HSE06 gives CdZn3Pb2O6 (C2) (remark: doubtful: two programs disagree under PBEsol) a mean distance from the Pb site to its 8 nearest neighbours of 2.760 Å.